Computed values

Crystal	Symmetry	Theory	Elastic constant (C44) [GPa]	Elastic constant (C55) [GPa]	Elastic constant (C66) [GPa]	Elastic constant (C15) [GPa]	Elastic constant (C25) [GPa]	Elastic constant (C35) [GPa]
ZnIn2Se2S2	C2	r²SCAN+rVV10 and r²SCAN	28.9	10.1	27.8	-0.4	-0.1	1.1